- Gd₂Cu(SO₄)₂(TeO₃)₂ [P-1, triclinic]: r2SCAN + spin-orbit coupling μ₀M_spin 0.61 T
- CrMnRuGe [F-43m, cubic]: r2SCAN + spin-orbit coupling μ₀M_spin 0.22 T
- MnPd3Zn12 [P4/mmm]: r2SCAN + spin-orbit coupling μ₀M_spin 0.18 T
- Sc₂Fe₃Ga₄ [Fmmm, orthorhombic]: r2SCAN + spin-orbit coupling μ₀M_spin 0.43 T
- FeNiZn [I4mm]: r2SCAN + spin-orbit coupling μ₀M_spin 1.00 T
- Mn₂HfAl [Fm-3m, cubic]: r2SCAN + spin-orbit coupling μ₀M_spin 1.03 T
- V₂FeNi [P4/mmm, tetragonal]: r2SCAN + spin-orbit coupling μ₀M_spin 0.41 T
- Mn₁₇Fe₁₂ [I-43m, cubic]: r2SCAN + spin-orbit coupling μ₀M_spin 0.18 T
- C₁₆H₂₀Gd₂O₂₀S₂ [P-1, triclinic]: r2SCAN + spin-orbit coupling μ₀M_spin 0.28 T
- Th6Mn23-type Hf₆Co₂₃: r2SCAN + spin-orbit coupling μ₀M_spin 1.04 T; vs experimental value: saturation moment per atom 0.523 μB (Th6Mn23 type)
- CrFe₂ [P-3m1, trigonal]: r2SCAN + spin-orbit coupling μ₀M_spin 1.37 T
- MnFe₂Zn₆ [C2/m, monoclinic]: r2SCAN + spin-orbit coupling μ₀M_spin 0.83 T
- BiTi₄S₈ [F-43m, cubic]: r2SCAN + spin-orbit coupling μ₀M_spin 0.12 T
- Fr3FeH6 [Fm-3m]: r2SCAN + spin-orbit coupling μ₀M_spin 0.06 T
- ScCo₄Zn [F-43m, cubic]: r2SCAN + spin-orbit coupling μ₀M_spin 0.88 T
- ZrFe₄Rh [F-43m, cubic]: r2SCAN + spin-orbit coupling μ₀M_spin 1.48 T
- D03-ordered Fe₃Co: r2SCAN + spin-orbit coupling μ₀M_spin 2.47 T; vs experimental value: Fe3Co (phase not stated): saturation magnetisation 2.504 T (298 K)
- cubic Laves phase LuCo₂: r2SCAN + spin-orbit coupling μ₀M_spin 0.59 T
- Y₂Co₃Al [R-3m, rhombohedral]: r2SCAN + spin-orbit coupling μ₀M_spin 0.46 T
- CrNiRuAl [F-43m, cubic]: r2SCAN + spin-orbit coupling μ₀M_spin 0.69 T
- VCrFe6 [Pm-3]: r2SCAN + spin-orbit coupling μ₀M_spin 1.32 T
- TiFe₄Al₈ [I4/mmm, tetragonal]: r2SCAN + spin-orbit coupling μ₀M_spin 0.38 T
- CuFeCr4Se4S4 [F-43m]: r2SCAN + spin-orbit coupling μ₀M_spin 0.31 T
- ScHfCoRh [F-43m, cubic]: r2SCAN + spin-orbit coupling μ₀M_spin 0.18 T